## monoclinic HfO2(001)/amorphous SiO2 stack, O atom (bonded to 4 Hf at 2.08 to 2.27 Å; 2.6 Å from the defect's centre; 2.5 Å into the monoclinic HfO2 from the interface) at an O vacancy (charge +2; 3.4 Å into the monoclinic HfO2 from the interface) in a stack
r²SCAN ΔSCF on HSE06 geometries results
remark: atoms' shifts narrowly missed their lab check; one small model of the interface; atoms move off their sites; the defect has rebonded away from its first site
core-level O 1s binding-energy shift (relative to the same atom without the defect): 0.53 eV

## hexagonal GeO2, point defect Al_Ge, charge 0, spin 1/2, about C1 symmetry, nucleus: Ge with 4 O at 1.72 to 1.82 Å, 1.82 Å from the atom with the most spin
DD-PBE0 on HSE06 geometries results
remark: HSE06, which gave the structure, may spread the hole too far; the isotropic part lacks core polarization
isotropic ⁷³Ge hyperfine coupling a: 15.0 MHz
axial ⁷³Ge hyperfine coupling b (A∥ = a + 2b): 0.44 MHz

## Mo3Si (#223), diffusion of interstitial Cr
r²SCAN results
Bader charge of Cr (at the transition state): -0.01 e
magnetic moment of Cr (at the transition state): 0 μB
relaxation volume (at the transition state): 19.3 Å³
shortest Cr-Mo distance (at the transition state): 2.00 Å
shortest Cr-Si distance (at the transition state): 2.22 Å

## InGaZnO4 (amorphous, quench rate = 3 K/ps), O atom (bonded to 2 In, 1 Ga and 1 Zn at 1.92 to 2.52 Å), defect-free, quenched sample 6
LAK on r²SCAN geometries results
remark: such values missed their lab check; a learned potential made the glass
quadrupole coupling C_Q of ¹⁷O: -2.35 MHz

## non-crystalline In-Ga oxide of metal composition In:Ga = 3:1, In atom (bonded to 5 O; to 6 O without the defect; 2.36 Å from the defect) at an O vacancy (charge +2; the missing O was bonded to 4 In; nearest metals In at 2.2 Å, In at 2.4 Å, In at 2.7 Å, In at 2.7 Å and In at 3.3 Å)
HSE06 on r²SCAN geometries results
remark: such values missed their lab check, which had only other elements; a learned potential made the glass; includes a lasting rearrangement of the glass
quadrupole coupling C_Q of ¹¹⁵In: 299 MHz

## unmodified nickel (111), ordered monolayer of the phosphonic acid C6H7O3P (R-PO(OH)2 → RPO3* + H2, R = phenyl), 3.85 molecules per nm², 2 per cell
BEEF-vdW on rev-vdW-DF2 geometries results
remark: not checked against measurements
reaction energy per molecule (from the uncoated surface and the gas, negative if favourable): -0.70 eV
work function of the uncoated surface: 5.27 eV

## amorphous Ga-Zn oxide (Ga:Zn = 2:1), O atom (bonded to 2 Ga and 1 Zn; 3.42 Å from the defect) at interstitial H (charge +1; as a hydroxyl; nearest metals Ga at 2.4 Å, Zn at 2.5 Å, Zn at 2.6 Å, Ga at 2.7 Å and Ga at 3.0 Å)
r²SCAN results
remark: such values missed their lab check; a learned potential made the glass; includes a lasting rearrangement of the glass
quadrupole coupling C_Q of ¹⁷O: 6.01 MHz
field-gradient asymmetry η: 0.43

## gaseous RhMeF, name: fluoro(methyl)rhodium
G0W0@ωB97X-D3(BJ)//ωB97X-D3(BJ) results
remark: not checked against measurements
binding energy of occupied level 1 (counted from the highest, with levels of like energy grouped): 9.2 eV
binding energy of occupied level 2 (counted from the highest, with levels of like energy grouped): 9.5 eV
binding energy of occupied level 3 (counted from the highest, with levels of like energy grouped): 9.6 eV
binding energy of occupied level 4 (counted from the highest, with levels of like energy grouped): 9.9 eV
binding energy of occupied level 5 (counted from the highest, with levels of like energy grouped): 10.0 eV
binding energy of occupied level 6 (counted from the highest, with levels of like energy grouped): 11.6 eV

## ZB GaAs, point defect Nb_Ga, net spin 1 μB at charge +1 and 2 μB at charge 0
HSE06 results
remark: such energies were too low in their lab check
vertical emission energy if radiative (electron capture at charge +1): 0.98 eV
vertical photoionization energy (electron release from charge 0): 1.19 eV
vertical emission energy if radiative (hole capture at charge 0): 0.16 eV
vertical photoionization energy (hole release from charge +1): 0.37 eV

## amorphous 10:1:1 indium-gallium-zinc oxide, O atom (of a hydroxyl; neighbours Zn at 2.02 Å (which has 4 O), In at 2.31 Å (6 O), In at 2.33 Å (6 O); H at 0.968 Å; 0.97 Å from the defect) at an O vacancy holding two H (charge +2; as one H on metal and a hydroxyl; the missing O was bonded to 2 Ga and 1 Zn; nearest metals Ga at 1.8 Å, Zn at 1.9 Å, Ga at 2.8 Å, Ga at 3.2 Å and In at 3.5 Å)
HSE06 ΔSCF on r²SCAN geometries results
remark: a learned potential made the glass; without the cell's charged background, about 0.2 eV higher per unit of positive charge
core-level O 1s binding-energy shift (relative to its element's mean in the defect-free film): 1.82 eV

## cluster of 2 bismuth atoms on the tungsten (110) surface with half a monolayer of oxygen ordered (2×1) in threefold hollow sites, lowest flat-lying form
r²SCAN+rVV10 results
shortest Bi-Bi distance within the cluster: 3.05 Å
shortest distance to a surface W atom: 2.83 Å
net Bader charge on the cluster: 0.15 e
net Hirshfeld spin moment on the cluster: 0.0 μB
adhesion energy against the free cluster frozen in this shape (positive if bound): 4.12 eV

## gaseous AlMe2(NH3), name: amminedimethylaluminium
binary-encounter-Bethe (BEB) theory on G0W0 levels//ωB97X-D3(BJ) results
remark: not checked against measurements
electron-impact ionization rate coefficient (Maxwellian electrons, kT = 2 eV): 1.7e-15 m³/s
electron-impact ionization rate coefficient (Maxwellian electrons, kT = 3 eV): 7.6e-15 m³/s
electron-impact ionization rate coefficient (Maxwellian electrons, kT = 5 eV): 3.2e-14 m³/s
electron-impact ionization rate coefficient (Maxwellian electrons, kT = 10 eV): 1.3e-13 m³/s

## hydroxylated monoclinic HfO2(001), with 7.6 bridging OH per nm², then modified (OH replaced by Cl: 1.9 per nm²), recoil ejection of HfCl from the surface, kick along the outward normal to the group HfCl as a whole, which has 5 Hf-O bonds to the surface and whose Hf lies 2.25 Å below the highest atom, 1.06 nm² cell at 0 K, one trajectory after a recoil of 20.37 eV, the departing fragment being the kicked atoms with any ligands that hung on them, less any that have broken away
r²SCAN molecular dynamics results
remark: may be off, as the trajectory didn't conserve energy well
kinetic energy of the departing fragment along the normal (at 301.93 fs): 2.12 eV

## BN (#216), C_N–S_N, charge 0, Cs symmetry
r²SCAN results
mean distance from C to 4 B neighbours (for the defect's C): 1.550 Å
net spin moment: 0 μB

## bare In0.5Ga0.5As(110), etch step *AsH + HF(g) → F (on 1 In) + *AsH-H (HF splitting its H-F bond; once the site has reacted with 1 HF), 1.46 nm² cell
r²SCAN+rVV10 results
remark: the alloy is an ordered stand-in
length of the new As-H bond in the product: 1.52 Å

## aqueous oxidation of the Si-H bond of an edge Si(OH)-H group on an H-capped ten-atom silicon cage modelling the Si(100) face, by H2O2 with NH3, 3 further explicit waters, etchant at 1 mol/L, its parts already together, multistep oxidation
ωB97M-V/C-PCM//B3LYP-D4 results
remark: this method missed its lab check; the change with temperature is unreliable; probably too high, as this functional overestimates saddles with a long O-O bond
log10 of the Eyring rate per bond in s⁻¹ (80 °C, 1 mol/L of preassociated etchant): -1.1

## single W adatom on the Mo(110) surface alloy with 25 at.% Au in the outermost layer
RPBE results
remark: the same calculation in r2SCAN+rVV10 missed its lab check on metal adatoms; the adatom is metastable, as it's lower once it enters or rearranges the surface; the added element's arrangement is assumed
adsorption energy from the free atom (negative if bound): -6.050 eV

## amorphous Si2N2O with 1.7 NH2, 3.4 OH and 3.4 NH per nm², etch step (*NH)(*O)SiF2 + HF(g) + NH3(g) → (*NH)SiF3 + *OH + NH3(g) (HF breaking the Si-O back bond, with NH3 as the proton's relay; once the site has reacted with 1 HF), at the Si that starts bonded to F at 1.58, F at 1.60, O at 1.62 and N at 1.68 Å, whose 1.62 Å bond breaks, 1.18 nm² cell
rev-vdW-DF2//r²SCAN+rVV10 results
remark: r2SCAN+rVV10 missed its lab check on barriers; a higher saddle may lie on the way; a proton is already shared or passed in the adsorbed state; its edge-sharing tetrahedra may be unusually reactive; one patch of a glass that a learned potential made; one site of one small amorphous model; the surface is metastable, as it has a lower form
activation barrier (from the adsorbed state): 1.66 eV

## In-N hydrolysis step in acidic wet etching of InN (modeled by the InCl2(H2O)-NH2 cluster) with aqueous H3O⁺, 3 further explicit waters, etchant at 1 mol/L, hydrolysis
PBE0-D3(BJ)/SMD//B3LYP-D4 results
remark: this method missed its lab check; includes the metal's uptake of water; the metal may hold too few waters
Gibbs energy of the product complex relative to the separated reactants (25 °C): -5.3 kJ/mol

## CFCCHC(CF2)O* → CF2CCHCCF* + O* step on a θ-CuAl2(101) slab with mixed Al/Cu termination
harmonic transition-state theory on RPBE//rev-vdW-DF2 results
log10 of the backward rate constant in s⁻¹ (300 °C, per site at unit coverages): -3.8

## hexafluoroacetylacetone (enol) adsorbed on fluorinated monoclinic ZrO2(-111), with 18.0 F per nm², coverage 0.75 per nm², intact
r²SCAN+rVV10 in VASP results
remark: not checked against measurements; the surface is metastable, as it has a lower form; a bond of the surface opens
adsorption energy (negative if bound): -1.11 eV

## H penetration into Ru(0001), the most weakly bound atom of an adsorbed layer of 15.7 H atoms/nm² (9 per cell), with the others left on the surface, from its most stable site up to 2.15 Å deep to that 2.15 to 4.3 Å deep
rev-vdW-DF2 results
remark: not checked against measurements; not the effective barrier, as the route passes a lower minimum that would trap the atom
energy of the saddle point relative to the starting site (without zero-point energy): 0.63 eV

## a single Pt adatom at a B step (with a triangular microfacet) of Au(111)
r²SCAN+rVV10 results
remark: this method missed its lab check on barriers; the adatom is metastable, as it's lower once it enters or rearranges the surface
hopping barrier on the upper terrace: 0.121 eV
hopping barrier along the step's foot: 0.641 eV
barrier for descending the step by a hop, from its upper edge: 0.785 eV
Ehrlich-Schwoebel barrier by a hop (descent saddle less terrace saddle): 0.439 eV
barrier for descending the step by exchange, from its upper edge: 0.179 eV
Ehrlich-Schwoebel barrier by exchange (descent saddle less terrace saddle): -0.166 eV

## transition state for O diffusion into Co/Si-terminated CoSi2(110), the most weakly bound atom of an adsorbed layer of 4.9 O atoms/nm² (4 per cell), with the others left on the surface, between its most stable site up to 2.15 Å deep and that 2.15 to 4.3 Å deep
rev-vdW-DF2 results
height of O above the clean surface's top atoms: -1.99 Å
distance from O to the nearest Si: 1.72 Å
distance from O to the nearest Co: 1.88 Å
distance from O to the nearest other O of the layer: 3.05 Å
Bader charge of O: -1.53 e